Computed values

formula & symmetry & functional & adsorption energy of intact N$_{2}$ from a machine-learned potential, with geometries optimized by the same potential [eV] \\
\hline
(110) Bi$_{2}$CuSr$_{7}$ surface & #36 & PET-MAD & -2.12 \\